HISS gives a Co atom occupying a Ti lattice site in tetragonal strontium titanium oxide (net magnetization 2 μB (q = +1), 1 μB (q = 0)) (remark: the same atoms are lower as another defect; the spin is unsure; depends on the cell's size; may include a distortion of the host itself) a mass-weighted displacement ΔQ between charge states +1 and 0 of 2.25 amu^½ Å and a largest atomic displacement between the +1 and 0 charge states of 0.16 Å.
HSE06 gives the complex formed by a Mg atom occupying a Si lattice site and a Li interstitial defect in α-quartz silicon(IV) oxide (net magnetization 1 μB (q = 0), 0 μB (q = -1)) a mass-weighted displacement ΔQ between charge states 0 and -1 of 2.13 amu^½ Å and a largest atomic displacement between the 0 and -1 charge states of 0.19 Å.
r²SCAN predicts that Fe on Ga's site next to In on Ga's site in wurtzite GaN in P63mc (net spin 4 μB at charge +1 and 5 μB at charge 0) has a mass-weighted displacement ΔQ between charge states +1 and 0 of 1.02 amu^½ Å and a largest atomic displacement between the +1 and 0 charge states of 0.08 Å.
HSE06 predicts that a Co atom occupying a Hf lattice site in zircon-type hafnium(IV) silicate (net magnetization 3 μB (q = -2), 2 μB (q = -3)) has a mass-weighted displacement ΔQ between charge states -2 and -3 of 2.79 amu^½ Å and a largest atomic displacement between the -2 and -3 charge states of 0.29 Å.